DFT results

beta-gallium oxide, vacancy-Mg pair (V_Ga–Mg_Ga), 4-fold O-coordinated Ga site (mean distance 1.84 Å) and 4-fold O-coordinated Ga site (mean distance 1.84 Å), total magnetic moment 2 μB for q = +2 and 1 μB for q = +1 / HSE06 (remark: the same atoms are lower as another defect) / (+1/+2) thermodynamic transition level above the valence band edge 0.62 eV / (+1/+2) thermodynamic transition level below the conduction band edge 3.59 eV
α-cristobalite SiO2(101) with 4.9 single silanols per nm², Mo atom (in C10H26MoN3O; bonded to 3 N and O, and to O of the surface) of the adsorbed product of the step O-Mo(NtBu)2(NMe2)* + H2O → O-Mo(NtBu)(NHtBu)(NMe2)(OH)* (earlier: Mo(NtBu)2(NMe2)2 binds at O-H and loses NMe2 as HNMe2), coverage 0.61 per nm² / HSE06 ΔSCF on r2SCAN+rVV10 geometries (remark: its lab check passed, but had no case like this; its calibration, in a metal, may not carry over; the product may have lower forms; functionals disagree widely; less sure for a transition metal in a compound) / Mo 3d5/2 core ionization energy (relative to the vacuum level of the surface with no adsorbate, calibrated using one experimental peak) 237.55 eV